DFT results

PbIn$_2$GeTe$_2$ in Cm / HSE (remark: doubtful: it includes the strain energy of another functional's geometry) / energy of mixing from InGeTe and InPbTe in the R-3m structure -4.382 meV/atom